Relaxed structures from a DFT study of Zn(C2H5)2 adsorbed on Ru(0001) precovered with 9.8 O per nm²

They can include metastable forms and reference structures, such as a clean host or a free molecule. Learned potentials proposed many of the starting structures, and made any amorphous part.

A slab (C4H10O10Ru64Zn), relaxed in rev-vdW-DF2 with the first 32 atoms held:
89
Lattice="10.8425 0 0 -5.4212 9.3898 0 0 0 25" pbc="T T F"
Ru 0 1.565 6
Ru 2.711 1.565 6
Ru 5.421 1.565 6
Ru 8.132 1.565 6
Ru -1.355 3.912 6
Ru 1.355 3.912 6
Ru 4.066 3.912 6
Ru 6.777 3.912 6
Ru -2.711 6.26 6
Ru 0 6.26 6
Ru 2.711 6.26 6
Ru 5.421 6.26 6
Ru -4.066 8.607 6
Ru -1.355 8.607 6
Ru 1.355 8.607 6
Ru 4.066 8.607 6
Ru 1.355 0.783 8.138
Ru 4.066 0.783 8.138
Ru 6.777 0.783 8.138
Ru 9.487 0.783 8.138
Ru 0 3.13 8.138
Ru 2.711 3.13 8.138
Ru 5.421 3.13 8.138
Ru 8.132 3.13 8.138
Ru -1.355 5.477 8.138
Ru 1.355 5.477 8.138
Ru 4.066 5.477 8.138
Ru 6.777 5.477 8.138
Ru -2.711 7.825 8.138
Ru 0 7.825 8.138
Ru 2.711 7.825 8.138
Ru 5.421 7.825 8.138
Ru -0.002 1.556 10.275
Ru 2.732 1.57 10.252
Ru 5.42 1.551 10.259
Ru 8.12 1.574 10.259
Ru -1.385 3.921 10.306
Ru 1.367 3.925 10.263
Ru 4.049 3.918 10.347
Ru 6.788 3.921 10.273
Ru 0.013 6.249 10.255
Ru 2.709 6.239 10.262
Ru 5.425 6.233 10.256
Ru -2.728 6.25 10.263
Ru -4.073 8.613 10.261
Ru -1.36 8.635 10.283
Ru 1.35 8.634 10.274
Ru 4.067 8.618 10.269
Ru 2.683 7.824 12.335
Ru -0.003 7.876 12.348
Ru 1.289 0.714 12.412
Ru 4.076 0.725 12.418
Ru 6.782 0.71 12.44
Ru 9.572 0.74 12.406
Ru 2.697 3.131 12.438
Ru -0.018 3.161 12.35
Ru -1.368 5.486 12.414
Ru 4.062 5.482 12.436
Ru -2.694 7.847 12.35
Ru 5.417 7.922 12.416
Ru 5.414 3.137 12.451
Ru 8.19 3.127 12.451
Ru 1.374 5.463 12.475
Ru 6.783 5.466 12.476
O 2.684 1.5 13.619
O 8.219 1.488 13.647
O 5.402 6.325 13.631
O -2.681 6.363 13.645
O -0.019 6.36 13.615
O 5.411 1.511 13.664
O 1.273 3.837 13.683
O 6.804 3.877 13.688
O 2.734 6.354 13.662
O 10.835 0.007 13.846
H -1.395 3.532 15.172
H 1.675 8.79 15.166
H 0.84 2.302 15.563
H 3.871 7.491 15.553
Zn 9.962 0.5 15.914
C -0.928 3.45 16.166
C 1.982 8.425 16.16
C 0.002 2.252 16.275
H -0.374 4.394 16.326
H 1.451 7.466 16.314
C 3.486 8.235 16.268
H -1.742 3.418 16.905
H 1.594 9.139 16.901
H 0.415 2.143 17.29
H 3.79 7.931 17.282

A slab (C4H10O10Ru64Zn), relaxed in rev-vdW-DF2 with the first 32 atoms held:
89
Lattice="10.8425 0 0 -5.4212 9.3898 0 0 0 25" pbc="T T F"
Ru 0 1.565 6
Ru 2.711 1.565 6
Ru 5.421 1.565 6
Ru 8.132 1.565 6
Ru -1.355 3.912 6
Ru 1.355 3.912 6
Ru 4.066 3.912 6
Ru 6.777 3.912 6
Ru -2.711 6.26 6
Ru 0 6.26 6
Ru 2.711 6.26 6
Ru 5.421 6.26 6
Ru -4.066 8.607 6
Ru -1.355 8.607 6
Ru 1.355 8.607 6
Ru 4.066 8.607 6
Ru 1.355 0.783 8.138
Ru 4.066 0.783 8.138
Ru 6.777 0.783 8.138
Ru 9.487 0.783 8.138
Ru 0 3.13 8.138
Ru 2.711 3.13 8.138
Ru 5.421 3.13 8.138
Ru 8.132 3.13 8.138
Ru -1.355 5.477 8.138
Ru 1.355 5.477 8.138
Ru 4.066 5.477 8.138
Ru 6.777 5.477 8.138
Ru -2.711 7.825 8.138
Ru 0 7.825 8.138
Ru 2.711 7.825 8.138
Ru 5.421 7.825 8.138
Ru -0.004 6.266 10.248
Ru 5.4 6.28 10.242
Ru 0.023 1.56 10.251
Ru 2.683 1.559 10.255
Ru 5.442 1.561 10.267
Ru 8.107 1.575 10.261
Ru -1.359 3.897 10.254
Ru 1.355 3.893 10.272
Ru 4.065 3.921 10.263
Ru 6.786 3.898 10.287
Ru -2.712 6.261 10.291
Ru 2.719 6.267 10.276
Ru -4.084 8.624 10.25
Ru -1.354 8.613 10.26
Ru 1.368 8.616 10.283
Ru 4.067 8.594 10.297
Ru 1.37 5.449 12.291
Ru -0.062 7.783 12.346
Ru 6.764 0.728 12.423
Ru 4.104 0.778 12.398
Ru 9.485 0.767 12.384
Ru 0.039 3.158 12.405
Ru 2.686 3.168 12.409
Ru 4.012 5.508 12.426
Ru 6.776 5.467 12.411
Ru -1.327 5.588 12.412
Ru -2.612 7.777 12.425
Ru 5.409 7.819 12.401
Ru 1.354 0.783 12.463
Ru 5.432 3.125 12.54
Ru 8.135 3.176 12.485
Ru 2.706 7.832 12.476
O 8.136 1.504 13.634
O 2.74 1.572 13.632
O -1.257 4.029 13.635
O 5.395 6.281 13.635
O -4.026 8.541 13.626
O 5.434 1.427 13.708
O -0.024 1.569 13.661
O 3.954 3.985 13.687
O 6.813 3.989 13.724
O -1.291 7.082 13.816
Zn 1.577 6.592 14.523
H 3.253 9.232 14.649
C 2.887 8.223 14.85
H 1.456 3.356 15.295
H 1.924 8.464 15.37
H 4.902 7.68 15.479
H -0.254 5.192 15.566
C 3.866 7.508 15.791
C 0.788 5.354 15.865
H 3.741 6.414 15.859
C 1.532 4.058 16.136
H 2.601 4.209 16.346
H 0.803 6.034 16.736
H 3.739 7.914 16.809
H 1.092 3.553 17.015

A slab (C4H10O10Ru64Zn), relaxed in rev-vdW-DF2 with the first 32 atoms held:
89
Lattice="10.8425 0 0 -5.4212 9.3898 0 0 0 25" pbc="T T F"
Ru 0 1.565 6
Ru 2.711 1.565 6
Ru 5.421 1.565 6
Ru 8.132 1.565 6
Ru -1.355 3.912 6
Ru 1.355 3.912 6
Ru 4.066 3.912 6
Ru 6.777 3.912 6
Ru -2.711 6.26 6
Ru 0 6.26 6
Ru 2.711 6.26 6
Ru 5.421 6.26 6
Ru -4.066 8.607 6
Ru -1.355 8.607 6
Ru 1.355 8.607 6
Ru 4.066 8.607 6
Ru 1.355 0.783 8.138
Ru 4.066 0.783 8.138
Ru 6.777 0.783 8.138
Ru 9.487 0.783 8.138
Ru 0 3.13 8.138
Ru 2.711 3.13 8.138
Ru 5.421 3.13 8.138
Ru 8.132 3.13 8.138
Ru -1.355 5.477 8.138
Ru 1.355 5.477 8.138
Ru 4.066 5.477 8.138
Ru 6.777 5.477 8.138
Ru -2.711 7.825 8.138
Ru 0 7.825 8.138
Ru 2.711 7.825 8.138
Ru 5.421 7.825 8.138
Ru 8.127 1.567 10.241
Ru 1.361 3.921 10.245
Ru 5.424 6.233 10.242
Ru 5.416 1.55 10.265
Ru -0.005 1.556 10.268
Ru 2.739 1.565 10.255
Ru -1.372 3.919 10.265
Ru 4.043 3.924 10.298
Ru 6.784 3.934 10.289
Ru -2.726 6.255 10.25
Ru 0.013 6.261 10.263
Ru 2.71 6.254 10.275
Ru -4.062 8.598 10.287
Ru -1.353 8.629 10.27
Ru 1.354 8.623 10.328
Ru 4.061 8.607 10.283
Ru -0.012 3.162 12.326
Ru 1.265 0.733 12.42
Ru 9.577 0.749 12.395
Ru 6.802 0.796 12.412
Ru 2.689 3.138 12.412
Ru 5.418 3.186 12.364
Ru 8.175 3.173 12.353
Ru -1.392 5.439 12.411
Ru 4.109 5.446 12.417
Ru 6.777 5.437 12.431
Ru 1.35 5.454 12.442
Ru -2.693 7.838 12.438
Ru 0.008 7.855 12.431
Ru 5.428 7.926 12.433
Ru 4.08 0.783 12.475
Ru 2.682 7.873 12.458
O 2.646 1.562 13.617
O 8.228 1.635 13.622
O 5.477 1.694 13.642
O -0.014 6.256 13.628
O 2.755 6.262 13.601
O 5.436 6.288 13.635
O 1.284 3.85 13.664
O -2.735 6.217 13.662
O -1.338 8.606 13.698
O 10.827 0.017 13.839
H 3.105 8.573 14.374
H -1.74 3.98 15.152
H 1.549 9.033 15.226
C 2.586 8.693 15.379
H 0.237 2.439 15.732
Zn 9.109 0.925 15.77
H 2.068 6.635 15.877
C -1.403 3.81 16.188
C 2.691 7.468 16.25
C -0.68 2.472 16.344
H 3.725 7.101 16.327
H -0.742 4.657 16.441
H 8.55 3.882 16.831
H 2.33 7.699 17.265
H -0.376 2.301 17.389

A slab (C4H10O10Ru64Zn), relaxed in rev-vdW-DF2 with the first 32 atoms held:
89
Lattice="10.8425 0 0 -5.4212 9.3898 0 0 0 25" pbc="T T F"
Ru 0 1.565 6
Ru 2.711 1.565 6
Ru 5.421 1.565 6
Ru 8.132 1.565 6
Ru -1.355 3.912 6
Ru 1.355 3.912 6
Ru 4.066 3.912 6
Ru 6.777 3.912 6
Ru -2.711 6.26 6
Ru 0 6.26 6
Ru 2.711 6.26 6
Ru 5.421 6.26 6
Ru -4.066 8.607 6
Ru -1.355 8.607 6
Ru 1.355 8.607 6
Ru 4.066 8.607 6
Ru 1.355 0.783 8.138
Ru 4.066 0.783 8.138
Ru 6.777 0.783 8.138
Ru 9.487 0.783 8.138
Ru 0 3.13 8.138
Ru 2.711 3.13 8.138
Ru 5.421 3.13 8.138
Ru 8.132 3.13 8.138
Ru -1.355 5.477 8.138
Ru 1.355 5.477 8.138
Ru 4.066 5.477 8.138
Ru 6.777 5.477 8.138
Ru -2.711 7.825 8.138
Ru 0 7.825 8.138
Ru 2.711 7.825 8.138
Ru 5.421 7.825 8.138
Ru 5.431 1.578 10.241
Ru 5.407 6.264 10.248
Ru -1.353 8.604 10.247
Ru 4.069 8.602 10.249
Ru 0 1.569 10.27
Ru 2.7 1.564 10.298
Ru 8.115 1.568 10.251
Ru -1.351 3.912 10.258
Ru 1.343 3.902 10.255
Ru 4.071 3.918 10.263
Ru 6.758 3.917 10.296
Ru 2.711 6.248 10.277
Ru -2.704 6.262 10.261
Ru -0.001 6.255 10.305
Ru -4.067 8.612 10.284
Ru 1.346 8.613 10.257
Ru 9.47 0.737 12.279
Ru 8.109 3.095 12.343
Ru 4.04 0.776 12.388
Ru 6.838 0.828 12.418
Ru 0.009 3.071 12.43
Ru 2.672 3.091 12.405
Ru 5.459 3.13 12.415
Ru 6.758 5.492 12.409
Ru -2.715 7.877 12.396
Ru 2.738 7.868 12.398
Ru 5.407 7.877 12.364
Ru 1.348 0.755 12.492
Ru -1.369 5.454 12.487
Ru 1.347 5.454 12.514
Ru 4.087 5.496 12.465
Ru 0.006 7.813 12.514
O 5.448 1.583 13.641
O 4.085 3.85 13.64
O -2.772 6.284 13.641
O -1.447 3.767 13.657
O 1.351 3.785 13.721
O -0.013 6.232 13.725
O 2.753 6.329 13.661
O 5.455 6.375 13.656
O -1.414 8.663 13.681
O 1.473 8.695 13.671
Zn -0.369 1.152 14.548
H 2.844 1.06 14.674
C 1.78 0.808 14.77
H 7.46 2.201 15.227
H 1.424 1.732 15.3
H -3.164 8.131 15.28
C -3.801 8.946 15.641
H -4.827 8.543 15.685
H 8.616 0.018 15.795
C 9.108 0.984 15.981
C 8.11 2.12 16.112
H 8.595 3.095 16.26
H -3.498 9.179 16.677
H 9.746 0.883 16.876
H 7.444 1.94 16.975

A slab (C4H10O10Ru64Zn), relaxed in rev-vdW-DF2 with the first 32 atoms held:
89
Lattice="10.8425 0 0 -5.4212 9.3898 0 0 0 25" pbc="T T F"
Ru 0 1.565 6
Ru 2.711 1.565 6
Ru 5.421 1.565 6
Ru 8.132 1.565 6
Ru -1.355 3.912 6
Ru 1.355 3.912 6
Ru 4.066 3.912 6
Ru 6.777 3.912 6
Ru -2.711 6.26 6
Ru 0 6.26 6
Ru 2.711 6.26 6
Ru 5.421 6.26 6
Ru -4.066 8.607 6
Ru -1.355 8.607 6
Ru 1.355 8.607 6
Ru 4.066 8.607 6
Ru 1.355 0.783 8.138
Ru 4.066 0.783 8.138
Ru 6.777 0.783 8.138
Ru 9.487 0.783 8.138
Ru 0 3.13 8.138
Ru 2.711 3.13 8.138
Ru 5.421 3.13 8.138
Ru 8.132 3.13 8.138
Ru -1.355 5.477 8.138
Ru 1.355 5.477 8.138
Ru 4.066 5.477 8.138
Ru 6.777 5.477 8.138
Ru -2.711 7.825 8.138
Ru 0 7.825 8.138
Ru 2.711 7.825 8.138
Ru 5.421 7.825 8.138
Ru 2.732 1.571 10.245
Ru -0.004 1.555 10.278
Ru 5.422 1.55 10.257
Ru 8.122 1.573 10.258
Ru -1.384 3.919 10.305
Ru 1.366 3.924 10.263
Ru 4.047 3.921 10.345
Ru 6.788 3.922 10.271
Ru -2.728 6.25 10.263
Ru 0.014 6.25 10.256
Ru 2.708 6.239 10.265
Ru 5.425 6.232 10.252
Ru -4.074 8.613 10.259
Ru -1.361 8.633 10.28
Ru 1.352 8.634 10.275
Ru 4.065 8.619 10.272
Ru -2.694 7.845 12.349
Ru 2.682 7.826 12.344
Ru -0.005 7.878 12.349
Ru 1.286 0.709 12.417
Ru 4.073 0.728 12.404
Ru 6.774 0.71 12.442
Ru 9.576 0.737 12.422
Ru 2.695 3.129 12.434
Ru 5.411 3.137 12.441
Ru 8.188 3.125 12.449
Ru -0.022 3.157 12.355
Ru -1.369 5.483 12.411
Ru 4.062 5.486 12.441
Ru 5.419 7.925 12.42
Ru 1.375 5.461 12.48
Ru 6.78 5.468 12.476
O 2.693 1.498 13.638
O 8.203 1.489 13.634
O 5.403 6.326 13.634
O -2.68 6.358 13.64
O -0.02 6.356 13.612
O 5.395 1.516 13.687
O 1.268 3.828 13.682
O 6.799 3.875 13.683
O 2.733 6.362 13.668
O 0.009 0 13.823
H 4.21 3.942 15.038
H -0.875 8.568 15.19
H -3.451 8.739 15.371
Zn 4.114 1.563 15.824
C 4.087 3.537 16.057
C -1.386 8.983 16.077
H 1.918 3.796 16.152
C -2.807 8.457 16.219
H -2.818 7.352 16.266
H 4.999 3.782 16.626
C 2.822 4.058 16.722
H 2.844 5.162 16.787
H -0.768 8.755 16.959
H -3.293 8.829 17.134
H 2.703 3.676 17.747

A slab (C4H10O10Ru64Zn), relaxed in rev-vdW-DF2 with the first 32 atoms held:
89
Lattice="10.8425 0 0 -5.4212 9.3898 0 0 0 25" pbc="T T F"
Ru 0 1.565 6
Ru 2.711 1.565 6
Ru 5.421 1.565 6
Ru 8.132 1.565 6
Ru -1.355 3.912 6
Ru 1.355 3.912 6
Ru 4.066 3.912 6
Ru 6.777 3.912 6
Ru -2.711 6.26 6
Ru 0 6.26 6
Ru 2.711 6.26 6
Ru 5.421 6.26 6
Ru -4.066 8.607 6
Ru -1.355 8.607 6
Ru 1.355 8.607 6
Ru 4.066 8.607 6
Ru 1.355 0.783 8.138
Ru 4.066 0.783 8.138
Ru 6.777 0.783 8.138
Ru 9.487 0.783 8.138
Ru 0 3.13 8.138
Ru 2.711 3.13 8.138
Ru 5.421 3.13 8.138
Ru 8.132 3.13 8.138
Ru -1.355 5.477 8.138
Ru 1.355 5.477 8.138
Ru 4.066 5.477 8.138
Ru 6.777 5.477 8.138
Ru -2.711 7.825 8.138
Ru 0 7.825 8.138
Ru 2.711 7.825 8.138
Ru 5.421 7.825 8.138
Ru 2.731 1.569 10.248
Ru 5.415 1.549 10.255
Ru 0.002 1.57 10.291
Ru 8.124 1.567 10.251
Ru -1.361 3.919 10.329
Ru 1.358 3.924 10.275
Ru 4.058 3.921 10.339
Ru 6.786 3.924 10.269
Ru -2.728 6.247 10.262
Ru 0.011 6.244 10.255
Ru 2.711 6.247 10.257
Ru 5.429 6.232 10.251
Ru -4.075 8.616 10.26
Ru -1.363 8.636 10.278
Ru 1.349 8.633 10.267
Ru 4.067 8.617 10.266
Ru -2.696 7.841 12.346
Ru 2.681 7.835 12.334
Ru -0.005 7.868 12.338
Ru 1.287 0.707 12.42
Ru 4.063 0.725 12.415
Ru 6.757 0.708 12.421
Ru 9.572 0.728 12.402
Ru 2.723 3.122 12.416
Ru 5.407 3.138 12.449
Ru 8.154 3.132 12.414
Ru -1.367 5.493 12.418
Ru 4.065 5.488 12.431
Ru 5.416 7.924 12.417
Ru -0.055 3.142 12.477
Ru 1.377 5.492 12.456
Ru 6.781 5.464 12.48
O 2.68 1.499 13.624
O 8.185 1.48 13.635
O 1.36 3.878 13.634
O 5.402 6.327 13.631
O -0.018 6.36 13.621
O 5.4 1.507 13.664
O 6.799 3.875 13.698
O -2.682 6.361 13.652
O 2.737 6.359 13.656
O 5.414 9.387 13.826
H -0.535 2.379 14.481
H -1.404 3.913 15.024
H 1.508 8.577 15.081
C -0.859 3.013 15.356
Zn 8.513 1.756 15.878
H 0.993 4.026 15.884
C 1.72 8.584 16.163
C 0.263 3.318 16.315
H 2.673 8.054 16.308
H 6.201 1.127 16.549
H 0.814 2.411 16.603
H 0.93 7.974 16.637
C 7.161 0.615 16.725
H -0.132 3.791 17.228
H 7.348 0.619 17.81

A slab (C4H10O10Ru64Zn), relaxed in rev-vdW-DF2 with the first 32 atoms held:
89
Lattice="10.8425 0 0 -5.4212 9.3898 0 0 0 25" pbc="T T F"
Ru 0 1.565 6
Ru 2.711 1.565 6
Ru 5.421 1.565 6
Ru 8.132 1.565 6
Ru -1.355 3.912 6
Ru 1.355 3.912 6
Ru 4.066 3.912 6
Ru 6.777 3.912 6
Ru -2.711 6.26 6
Ru 0 6.26 6
Ru 2.711 6.26 6
Ru 5.421 6.26 6
Ru -4.066 8.607 6
Ru -1.355 8.607 6
Ru 1.355 8.607 6
Ru 4.066 8.607 6
Ru 1.355 0.783 8.138
Ru 4.066 0.783 8.138
Ru 6.777 0.783 8.138
Ru 9.487 0.783 8.138
Ru 0 3.13 8.138
Ru 2.711 3.13 8.138
Ru 5.421 3.13 8.138
Ru 8.132 3.13 8.138
Ru -1.355 5.477 8.138
Ru 1.355 5.477 8.138
Ru 4.066 5.477 8.138
Ru 6.777 5.477 8.138
Ru -2.711 7.825 8.138
Ru 0 7.825 8.138
Ru 2.711 7.825 8.138
Ru 5.421 7.825 8.138
Ru 8.117 1.567 10.249
Ru 2.71 6.241 10.249
Ru 0.01 6.253 10.248
Ru 5.416 1.547 10.271
Ru -0.002 1.552 10.268
Ru 2.727 1.571 10.256
Ru -1.381 3.917 10.297
Ru 1.364 3.928 10.28
Ru 4.055 3.928 10.3
Ru 6.783 3.926 10.261
Ru -2.728 6.248 10.268
Ru 5.425 6.24 10.257
Ru -4.064 8.615 10.28
Ru -1.362 8.63 10.267
Ru 1.339 8.627 10.309
Ru 4.07 8.612 10.269
Ru -0.008 3.173 12.348
Ru 6.825 0.732 12.444
Ru 9.555 0.722 12.399
Ru 1.262 0.751 12.412
Ru 5.411 3.144 12.425
Ru 8.164 3.135 12.413
Ru 2.687 3.167 12.359
Ru -1.349 5.446 12.405
Ru 1.379 5.431 12.407
Ru 4.038 5.461 12.427
Ru -2.704 7.83 12.431
Ru 2.675 7.835 12.363
Ru 0.005 7.855 12.426
Ru 5.428 7.93 12.416
Ru 4.061 0.783 12.474
Ru 6.775 5.478 12.468
O 5.45 1.571 13.649
O 2.609 1.659 13.615
O 0.031 6.21 13.623
O 2.693 6.3 13.643
O 5.377 6.326 13.622
O 8.251 1.535 13.667
O 6.788 3.893 13.666
O -2.69 6.254 13.657
O -1.368 8.601 13.687
O 10.822 0.023 13.831
H 0.14 2.397 14.171
H -1.012 3.797 14.71
C -0.211 3.096 14.99
H 2.186 8.634 15.246
H 1.359 4.606 15.289
H 3.739 7.88 15.668
Zn 9.589 1.586 15.818
C 0.927 3.719 15.779
H 1.738 2.996 15.948
C 2.858 8.39 16.086
H 2.322 7.653 16.71
H 0.56 4.055 16.762
C 8.658 0.246 16.886
H 7.766 0.74 17.303
H 3.893 9.381 17.733
